First-principles data

Task: estimate the RPBE result for the (001) surface of KCa2Y2ZrSb2Te2Br (P4/nmm) (slab: large) (remark: relaxed again to a volume 14% larger than its try's).
Answer: RPBE-calculated adsorption energy E_ads for OH 0.68 eV, RPBE-calculated adsorption energy E_ads for OOH 3.68 eV and RPBE adsorption energy difference (OH minus OOH) -3 eV